Calculations on Ca on Hf's site next to W on Hf's site in monoclinic HfO2 in P21/c (charge +1, spin 1/2, about C1 symmetry, nucleus: Hf with 7 O at 2.05 to 2.26 Å, 3.78 Å from the atom with the most spin) with r²SCAN on HSE06 geometries (remark: this charge is never the stable one; the isotropic part lacks core polarization) yield an isotropic ¹⁷⁷Hf hyperfine coupling a of -4.35 MHz and an axial ¹⁷⁷Hf hyperfine coupling b (A∥ = a + 2b) of 0.04 MHz.